{"compound": "In2O3 glass", "system": "reaction In-O + NH3 → In-NH2 + H-O of one molecule with one In-O bond, at one 2.15 Å bond picked as typical, with the attacked In bonded to 5 O, and the leaving O to 4 In at angles of 99°, 102° and 107° to the bond, before the molecule comes", "method": "r2SCAN+rVV10", "remark": "a learned potential made the glass", "net Bader charge of the indium atom under attack [e]": 1.90, "net Bader charge on the departing O [e]": -1.28}
{"compound": "InAlP2:Ge (P-4m2, 12.5% of In sites, [Ge] = 1.4×10²¹ cm⁻³)", "system": "ordered alloy, periodic array of neutral dopants, at the undoped r2SCAN lattice, no spin-orbit coupling", "method": "TASK on r2SCAN geometries", "remark": "not checked against measurements", "theoretical centroid of the majority-spin Ge s-derived in-gap level, measured from the valence band maximum [eV]": 1.93, "theoretical majority-spin Ge s in-gap band minimum relative to the VBM [eV]": 1.66, "theoretical upper edge of the majority-spin germanium s level in the band gap above the valence-band maximum [eV]": 2.08, "occupancy of the majority-spin in-gap Ge s level [%]": 94, "Ge-projected weight of the majority-spin Ge s level within the bandgap [%]": 29}
{"compound": "O interstitial near the o-HfO2(100)/a-SiO2 interface", "system": "5.6 Å into the orthorhombic HfO2 from interface 2, bonded to 3 Hf + 1 O at charge 0, bonded to 3 Hf at charge -2", "method": "HSE06", "remark": "one site in one model; this method missed its lab check", "isotropic 17O hyperfine parameter at the most spin-polarized atom in charge state -1 [MHz]": -73.8}
{"compound": "hexagonal MoP", "space_group": "P-6m2", "system": "Fe impurity, rich limits set by the pure elements or spontaneous vacancies, ignoring other compounds", "method": "r²SCAN", "remark": "this method missed its lab check; this route is in doubt", "equilibrium activation energy Q for diffusion via P vacancies in the Mo-rich limit, measured from its lowest-energy site [eV]": 3.98, "equilibrium Ea for P-vacancy-assisted diffusion from the ground-state site, P-rich [eV]": 8.22}